Crystal	Symmetry	Case	Method	Result
ordered Ge0.6Si0.4	R-3m	+4.5% equibiaxial strain in (0001), other strain components zero	DFT-r2SCAN	E_strained − E_unstrained 51.84 meV per atom; mean in-plane stress σ∥ (positive = tensile) 7.652 GPa
titanium orthosilicate (TiSiO4)	I-4	-1.5% (001) biaxial strain	MS-B86bl	E_strained − E_unstrained 1.685 meV per atom; mean in-plane stress σ∥ (positive = tensile) -0.491 GPa
ordered Ge0.125Si0.875	Pmm2	ε_[001] = +3%, uniaxial	Tersoff (force field)	E_strained − E_unstrained 5.389 meV per atom; uniaxial stress (tension positive) 2.879 GPa
TlScF6 (thallium scandium fluoride)	R-3	ε_[0001] = +1.2%, uniaxial	TM	E_strained − E_unstrained 0.229 meV per atom; uniaxial stress (tension positive) 0.471 GPa
Na3AuO (sodium gold oxide)	Pm-3m	+2% (001) biaxial strain	WC	E_strained − E_unstrained 4.070 meV per atom; mean in-plane stress σ∥ (positive = tensile) 1.677 GPa
Cu4Ni2Sn3Sb3 (copper nickel tin antimonide)	R32	+3% equibiaxial strain in (11-20), other strain components zero	PET-OMat-S (machine-learned potential)	E_strained − E_unstrained 18.84 meV per atom; mean in-plane stress σ∥ (positive = tensile) 4.938 GPa
intermetallic MoPtAl2	P4/mmm	-3% equibiaxial strain in (001), other strain components zero	PET-MAD-S 1.6 (machine-learned potential)	E_strained − E_unstrained 39.76 meV per atom; mean in-plane stress σ∥ (positive = tensile) -15.72 GPa
tantalum monoarsenide (TaAs)	I41md	ε_[001] = +0.5%, uniaxial	SevenNet-0+D3(BJ) (machine-learned potential)	E_strained − E_unstrained 0.161 meV per atom; uniaxial stress (tension positive) 0.590 GPa
AlBGaP3	P3m1	+1.5% equibiaxial strain in (0001), other strain components zero	DFT-PBEsol	E_strained − E_unstrained 5.266 meV per atom; mean in-plane stress σ∥ (positive = tensile) 3.183 GPa
Be2PN3	Cmc21	+0.75% uniaxial strain along [001]	DFT-r2SCAN	E_strained − E_unstrained 0.773 meV per atom; uniaxial stress (tension positive) 4.213 GPa
ordered Cd0.5Zn0.5Te	Pmc21	[100]–[001] shear strain: +4.5%	DFT-r2SCAN	E_strained − E_unstrained 3.026 meV per atom; shearing stress (τ) 0.677 GPa
2H-carborundum	-	[1-100]–[11-20] shear strain: +3%	PET-OMAD-S (machine-learned potential)	E_strained − E_unstrained 5.475 meV per atom; shearing stress (τ) 5.601 GPa
CdSnS2 (cadmium tin sulfide)	C2/m	+2.4% equibiaxial strain in (001), other strain components zero	DFT-r2SCAN	E_strained − E_unstrained 11.87 meV per atom; mean in-plane stress σ∥ (positive = tensile) 3.308 GPa
inverse perovskite InNSc3	-	uniaxial [110] strain of -3.6%, laterally clamped	PET-OMat-S (machine-learned potential)	E_strained − E_unstrained 17.16 meV per atom; uniaxial stress (tension positive) -8.911 GPa
HP3-silicon(IV) sulfide	-	ε_[110] = +1.5%, uniaxial	AM05	E_strained − E_unstrained 0.395 meV per atom; uniaxial stress (tension positive) 0.380 GPa
HSY	P-6m2	+0.8% (11-20) biaxial strain	PET-OMat-S (machine-learned potential)	E_strained − E_unstrained 1.142 meV per atom; mean in-plane stress σ∥ (positive = tensile) 1.462 GPa